Calculated properties

According to LDA, a (0001) film of Mg3Sn (about 10 Å thick, with Zn for the outermost Mg) has a mean nearest-neighbor separation of 2.820 Å, an out-of-plane distance between the outermost atoms of 7.727 Å and a distance from a substituent to the closest unsubstituted atom of the slab of 2.863 Å.

According to GGA-PBEsol, a (001)-oriented Sn4Pd surface (No. 68) (12.8 Å slab) has a mean nearest-neighbor separation of 2.697 Å, a film thickness t from the outermost nuclear positions of 11.53 Å and a minimum nearest-neighbour distance of 2.633 Å.

At the GGA-PBEsol level, a (10-10)-oriented NiMnTe2 surface (No. 164) (13.9 Å slab) shows a mean nearest-neighbor separation of 2.611 Å, a film thickness t from the outermost nuclear positions of 12.64 Å and a minimum nearest-neighbour distance of 2.548 Å.

According to r2SCAN+D3(BJ), a sheet of SnSSe (No. 8) (1-layer) has a mean nearest-neighbor separation of 2.615 Å, an out-of-plane distance between the outermost atoms of 3.271 Å, a unit-cell parameter a of 3.741 Å and a lattice constant b of 19.39 Å.

At the GGA-PBEsol level, the (010) surface of MgCd2ZnS4 (Cm) (8.0 Å film) shows a mean nearest-neighbor separation of 2.364 Å, a film thickness t from the outermost nuclear positions of 6.735 Å and a minimum nearest-neighbour distance of 2.244 Å.

At the r²SCAN level, a (100)-oriented Zn4Se2TeS surface (No. 121) (5.7 Å slab) shows a mean nearest-neighbor separation of 2.453 Å, a film thickness t from the outermost nuclear positions of 3.943 Å and a minimum nearest-neighbour distance of 2.385 Å.

At the GGA-PBEsol level, a sheet of MnCdBrCl3 shows a mean nearest-neighbor separation of 2.566 Å, an out-of-plane distance between the outermost atoms of 3.015 Å, a unit-cell parameter a of 3.750 Å, a lattice constant b of 6.560 Å, an avg. distance from Cl to its 3 NNs of 2.576 Å and an avg. distance from Br to its 3 NNs of 2.709 Å.

According to LDA, a (11-20)-oriented Al3GaP3As surface (No. 160) (9.7 Å slab) has a mean nearest-neighbor separation of 2.340 Å, a film thickness t from the outermost nuclear positions of 8.463 Å and a minimum nearest-neighbour distance of 2.293 Å.

At the GGA-PBEsol level, a (100)-oriented CuZrSiP surface (No. 129) (5.3 Å slab) shows a mean nearest-neighbor separation of 2.430 Å, a film thickness t from the outermost nuclear positions of 3.616 Å and a minimum nearest-neighbour distance of 2.273 Å.

At the GGA-PBEsol level, a (11-20)-oriented 2H-ZnS surface (3.8 Å slab) shows a mean nearest-neighbor separation of 2.238 Å, a film thickness t from the outermost nuclear positions of 2.179 Å and a minimum nearest-neighbour distance of 2.238 Å.

According to r²SCAN, a (010)-oriented ZnCdSe2 surface (No. 26) (7.2 Å slab) has a mean nearest-neighbor separation of 2.496 Å, a film thickness t from the outermost nuclear positions of 5.184 Å and a minimum nearest-neighbour distance of 2.458 Å.

At the GGA-PBEsol level, a (10-10)-oriented CrF3 surface (No. 167) (5.7 Å slab) shows a mean nearest-neighbor separation of 1.812 Å, a film thickness t from the outermost nuclear positions of 6.064 Å and a minimum nearest-neighbour distance of 1.735 Å.

According to GGA-PBEsol, the (11-20) surface of Ga3Al2NP4 (R3m) (7.5 Å film) has a mean nearest-neighbor separation of 2.191 Å, a film thickness t from the outermost nuclear positions of 6.349 Å and a minimum nearest-neighbour distance of 1.812 Å.

At the GGA-PBEsol level, a (001)-oriented Ir2SbAsS2 surface (No. 4) (11.8 Å slab) shows a mean nearest-neighbor separation of 2.363 Å, a film thickness t from the outermost nuclear positions of 10.58 Å and a minimum nearest-neighbour distance of 2.227 Å.

According to GGA-PBE, a (001) slab of pyrolusite (MnO2) (7.2 Å slab) (remark: not the ground state) has a mean nearest-neighbor separation of 1.836 Å, a film thickness t from the outermost nuclear positions of 5.835 Å and a minimum nearest-neighbour distance of 1.797 Å.

According to LDA, a (010)-oriented Ta2AsP surface (No. 44) (10.1 Å slab) has a mean nearest-neighbor separation of 2.495 Å, a film thickness t from the outermost nuclear positions of 8.760 Å and a minimum nearest-neighbour distance of 2.441 Å.

At the GGA-PBE level, a (001)-oriented Ta2ZrSi6 surface (No. 21) (6.7 Å slab) shows a mean nearest-neighbor separation of 2.595 Å, a film thickness t from the outermost nuclear positions of 4.580 Å and a minimum nearest-neighbour distance of 2.558 Å.

At the GGA-PBEsol level, a (11-20)-oriented MnCdTe2 surface (No. 164) (6.2 Å slab) shows a mean nearest-neighbor separation of 2.716 Å, a film thickness t from the outermost nuclear positions of 4.597 Å and a minimum nearest-neighbour distance of 2.677 Å.

At the GGA-PBEsol level, the (010) surface of Sb4AsPS4 (Cm) (3.9 Å film) shows a mean nearest-neighbor separation of 2.428 Å, a film thickness t from the outermost nuclear positions of 4.939 Å and a minimum nearest-neighbour distance of 2.352 Å.

At the GGA-PBEsol level, a (10-10)-oriented ScAuO2 surface (No. 194) (11.2 Å slab) shows a mean nearest-neighbor separation of 2.027 Å, a film thickness t from the outermost nuclear positions of 10.08 Å and a minimum nearest-neighbour distance of 1.993 Å.

At the r2SCAN+rVV10 level, a sheet of CrOCl (No. 59) (1-layer) shows a mean nearest-neighbor separation of 2.089 Å, an out-of-plane distance between the outermost atoms of 5.066 Å, a unit-cell parameter a of 3.180 Å and a lattice constant b of 3.850 Å.

According to GGA-PBEsol, a (100)-oriented GeSiO4 surface (No. 31) (4.2 Å slab) has a mean nearest-neighbor separation of 1.702 Å, a film thickness t from the outermost nuclear positions of 4.858 Å and a minimum nearest-neighbour distance of 1.537 Å.

According to GGA-PBEsol, the (0001) surface of Au2Cu (P-3m1) (13.3 Å film) has a mean nearest-neighbor separation of 2.656 Å, a film thickness t from the outermost nuclear positions of 10.83 Å and a minimum nearest-neighbour distance of 2.655 Å.

At the GGA-PBE level, a (11-20)-oriented rhombohedral Al4C3 surface (6.7 Å slab) shows a mean nearest-neighbor separation of 1.959 Å, a film thickness t from the outermost nuclear positions of 5.184 Å and a minimum nearest-neighbour distance of 1.929 Å.